Fr2HgTe2 [C2/m] by r2SCAN+rVV10 -> calculated band gap E_g 1.85 eV